Simulation summary

Crystal & Symmetry & Case & Method & Remark & Result & lab value \\
\hline
monoclinic Ba2CaPbS4 & P2/m, No. 10 & - & HSE06 & doubtful & me* 0.48 m₀ & - \\
rhombohedral ScI3 & R-3, No. 148 & +3% biaxial strain in the (0001) plane & DD-RSH-CAM & - & calculated band gap 4.01 eV & - \\
monoclinic Y3H3I2ClBr3 & Cm, No. 8 & - & HISS+SOC & - & calculated min. direct gap 4.814 eV & - \\
cubic PtMgIn & F-43m, No. 216 & - & r²SCAN & doubtful & E_mix (ref. PtIn2 and PtMg2, both Fm-3m) -52.01 meV atom⁻¹ & - \\
trigonal LaAl2Si2 & P-3m1, No. 164 & +3% biaxial strain in the (0001) plane & r²SCAN & without LO-TO splitting & maximum zone-center phonon frequency (no LO-TO splitting) 348 1/cm & - \\
rhombohedral CsBiS2 & R3m, No. 160 & on the lattice of TlBiS2 & HSE06 & - & calculated band gap 1.72 eV & unstrained CsBiS2 (β, CsSbS2 type, P21/c): band gap = 1.43 eV \\
tetragonal Ti6Ga2C & P4/mmm, No. 123 & +1% uniaxial strain along [001] & r²SCAN & - & mean atomic volume 15.2 A^3/atom & - \\
trigonal Pt2Zn2Ge & P-3m1, No. 164 & - & PBEsol & without LO-TO splitting & maximum zone-center phonon frequency (no LO-TO splitting) 218 1/cm & - \\